According to HISS, Pd on Hf's site in monoclinic HfO2 (space group P21/c) (net spin 1 μB at charge -1 and 0 μB at charge -2, in a metastable form at charge -1) (remark: a lower electronic state was found; such values missed their lab check) has a lattice relaxation energy in charge state -1, starting from the relaxed structure of charge state -2 of 1.08 eV, a Huang–Rhys factor in charge state -1, starting from the geometry of charge state -2 of 49, a ħω_eff, charge state q = -1, along the -1/-2 configuration coordinate of 17 meV, a lattice relaxation energy in charge state -2, starting from the relaxed structure of charge state -1 of 1.82 eV, a Huang–Rhys factor in charge state -2, starting from the geometry of charge state -1 of 71 and a ħω_eff, charge state q = -2, along the -1/-2 configuration coordinate of 23 meV. At the DD-r2SCAN level, titanium in an interstitial position (Tiᵢ) in beta-Si₃N₄ (net spin 2 μB at charge 0 and 1 μB at charge -1, in a metastable form at charge 0) (remark: one charge is never the lowest (negative U); such values missed their lab check) shows a lattice relaxation energy in charge state 0, starting from the relaxed structure of charge state -1 of 1.09 eV, a Huang–Rhys factor in charge state 0, starting from the geometry of charge state -1 of 26, a ħω_eff, charge state q = 0, along the 0/-1 configuration coordinate of 37 meV, a lattice relaxation energy in charge state -1, starting from the relaxed structure of charge state 0 of 0.80 eV, a Huang–Rhys factor in charge state -1, starting from the geometry of charge state 0 of 19 and a ħω_eff, charge state q = -1, along the 0/-1 configuration coordinate of 34 meV. At the DFT-HSE06 level, a carbon-vacancy complex (Va_Si–C_Si) in c-Si (net spin 0 μB at charge 0 and 1 μB at charge -1) (remark: the spin is unsure; may be a broken-symmetry spin state; such values missed their lab check) shows a lattice relaxation energy in charge state 0, starting from the relaxed structure of charge state -1 of 0.11 eV, a Huang–Rhys factor in charge state 0, starting from the geometry of charge state -1 of 3.3, a ħω_eff, charge state q = 0, along the 0/-1 configuration coordinate of 34 meV, a lattice relaxation energy in charge state -1, starting from the relaxed structure of charge state 0 of 0.12 eV, a Huang–Rhys factor in charge state -1, starting from the geometry of charge state 0 of 3.3 and a ħω_eff, charge state q = -1, along the 0/-1 configuration coordinate of 35 meV.